Calculated properties

- Ir2Cu3Al3 (P-62m): SevenNet-l3i5 (machine-learned potential) shear modulus (Hill average) 37.05 GPa, Young's modulus (Hill average) 101.4 GPa, elastic constant C11 163.7 GPa, elastic constant C12 113.6 GPa, elastic constant C13 96.02 GPa, elastic constant C33 221.8 GPa